We ran ωB97M-V/SMD//B3LYP-D4 on TS2 of the aqueous Y(OH)2(H2O)-OY(OH)2(H2O) + F⁻ reaction (Y–O cleavage, cluster model of Y2O3) (3 further explicit waters, etchant at 1 mol/L, a path on which the metal first binds the new group; at this point: Y-O breaks) and found that its Wiberg bond index of the Y–O bond to the leaving group is 0.08, its partial charge on the central Y from IAO population analysis is 1.50 e and its IAO-derived partial atomic charge on the O being displaced is -0.91 e.
When the second transition state in the aqueous cleavage of the Y-O bond of Y(OH)2(H2O)-OSi(OH)3 (a cluster model of a silicate of Y) by HF2⁻ (3 further explicit waters, etchant at 1 mol/L, a path on which the metal first binds the new group; at this point: Y-F forms) is calculated with ωB97M-V/SMD//B3LYP-D4, the Wiberg bond index of the Y–O bond to the leaving group is 0.63, the partial charge on the central Y from IAO population analysis is 1.51 e, the IAO-derived partial atomic charge on the O being displaced is -1.01 e and the WBI of the forming Y–F bond is 0.09.
When the second transition state in the aqueous cleavage of the Y-O bond of Y(OH)2(H2O)-OSi(OH)3 (a cluster model of a silicate of Y) by HCl (3 further explicit waters, etchant at 1 mol/L, its parts already together, a path on which the metal first binds the new group; at this point: Y-O breaks) is calculated with ωB97M-V/SMD//B3LYP-D4, the Wiberg bond index of the Y–O bond to the leaving group is 0.10, the partial charge on the central Y from IAO population analysis is 1.36 e and the IAO-derived partial atomic charge on the O being displaced is -1.05 e.
When the transition state in the aqueous cleavage of the Y-O bond of YCl2(H2O)-OY(OH)2(H2O) (a cluster model of Y2O3) by OH⁻ (3 further explicit waters, etchant at 1 mol/L, hydrolysis; at this point: Y-O breaks) is calculated with ωB97M-V/SMD//B3LYP-D4, the Wiberg bond index of the Y–O bond to the leaving group is 0.05, the partial charge on the central Y from IAO population analysis is 1.29 e and the IAO-derived partial atomic charge on the O being displaced is -0.90 e.
When the second transition state in the aqueous cleavage of the Y-O bond of Y(OH)2(H2O)-OY(OH)2(H2O) (a cluster model of Y2O3) by HF2⁻ (3 further explicit waters, etchant at 1 mol/L, a path on which the metal first binds the new group; at this point: Y-F forms) is calculated with ωB97M-V/SMD//B3LYP-D4, the Wiberg bond index of the Y–O bond to the leaving group is 0.42, the partial charge on the central Y from IAO population analysis is 1.54 e, the IAO-derived partial atomic charge on the O being displaced is -0.86 e and the WBI of the forming Y–F bond is 0.10.
We ran ωB97M-V/SMD//B3LYP-D4 on the second intermediate (Int2) for HF2⁻ attack on YF2(H2O)-OY(OH)2(H2O) (a cluster representing Y2O3) leading to Y–O bond rupture in water (3 further explicit waters, etchant at 1 mol/L, a path on which the metal first binds the new group; at this point: with the bond whole and a new group other than water on the metal) and found that its Wiberg bond index of the Y–O bond to the leaving group is 0.39, its partial charge on the central Y from IAO population analysis is 1.42 e and its IAO-derived partial atomic charge on the O being displaced is -0.87 e.
When the third transition state in the aqueous cleavage of the Y-O bond of Y(OH)2(H2O)-OSi(OH)3 (a cluster model of a silicate of Y) by H3PO4 (3 further explicit waters, etchant at 1 mol/L, a path on which the metal first binds the new group; at this point: Y-O breaks) is calculated with ωB97M-V/SMD//B3LYP-D4, the Wiberg bond index of the Y–O bond to the leaving group is 0.09, the partial charge on the central Y from IAO population analysis is 1.51 e and the IAO-derived partial atomic charge on the O being displaced is -0.91 e.
We ran ωB97M-V/SMD//B3LYP-D4 on the third transition state in the aqueous cleavage of the Y-O bond of YCl2(H2O)-OY(OH)2(H2O) (a cluster model of Y2O3) by H3PO4 (3 further explicit waters, etchant at 1 mol/L, a path on which the metal first binds the new group; at this point: Y-O breaks) and found that its Wiberg bond index of the Y–O bond to the leaving group is 0.08, its partial charge on the central Y from IAO population analysis is 1.26 e and its IAO-derived partial atomic charge on the O being displaced is -0.69 e.
We ran ωB97M-V/SMD//B3LYP-D4 on the third transition state in the aqueous cleavage of the Y-O bond of Y(OH)2(H2O)-OSi(OH)3 (a cluster model of a silicate of Y) by HF2⁻ (3 further explicit waters, etchant at 1 mol/L, a path on which the metal first binds the new group; at this point: 2 H transfers) and found that its Wiberg bond index of the Y–O bond to the leaving group is 0.28, its partial charge on the central Y from IAO population analysis is 1.47 e and its IAO-derived partial atomic charge on the O being displaced is -0.91 e.
We ran ωB97M-V/SMD//B3LYP-D4 on TS2 for cleavage of the Y–O bond of the Y2O3 model cluster Y(OH)F(H2O)-OY(OH)2(H2O) by H3PO4 in water (3 further explicit waters, etchant at 1 mol/L, a path on which the metal first binds the new group; at this point: Y-O forms) and found that its Wiberg bond index of the Y–O bond to the leaving group is 0.47, its partial charge on the central Y from IAO population analysis is 1.48 e, its IAO-derived partial atomic charge on the O being displaced is -0.83 e and its WBI of the forming Y–O bond is 0.12.
When the intermediate in the aqueous cleavage of the Y-O bond of YF2(H2O)-OY(OH)2(H2O) (a cluster model of Y2O3) by HCl (3 further explicit waters, etchant at 1 mol/L, its parts already together, a path on which the metal first binds the new group; at this point: with the bond whole and a new group other than water on the metal) is calculated with ωB97M-V/SMD//B3LYP-D4, the Wiberg bond index of the Y–O bond to the leaving group is 0.44, the partial charge on the central Y from IAO population analysis is 1.36 e, the IAO-derived partial atomic charge on the O being displaced is -0.84 e and the Y-Cl WBO (newly formed bond) is 0.61.
We ran ωB97M-V/SMD//B3LYP-D4 on the fourth transition state in the aqueous cleavage of the Y-O bond of Y(OH)2(H2O)-OSi(OH)3 (a cluster model of a silicate of Y) by HF2⁻ (3 further explicit waters, etchant at 1 mol/L, a path on which the metal first binds the new group; at this point: Y-O breaks) and found that its Wiberg bond index of the Y–O bond to the leaving group is 0.05, its partial charge on the central Y from IAO population analysis is 1.57 e and its IAO-derived partial atomic charge on the O being displaced is -0.94 e.